Calculated properties

According to PBE, ZnSnPAs (Pmm2) (+0.5% uniaxial strain along [010]) has a lowest optical phonon frequency at Γ (imaginary shown as negative) of 65.98 cm⁻¹. At the PBEsol level, SrBi2O6 (strontium bismuth oxide) (P-31m) (uniaxially strained by +1.5% along [0001]) shows a lowest optical phonon frequency at Γ (imaginary shown as negative) of 81.18 cm⁻¹, an average electronic part of the relative permittivity of 4.420 and an isotropically averaged refractive index n(λ → ∞) of 2.102.